[MACE-MPA-0 (machine-learned potential)] cubic Mn3Pt (Pm-3m) (remark: not the ground state): incompressibility = 133 GPa; vs observed: bulk modulus 111 GPa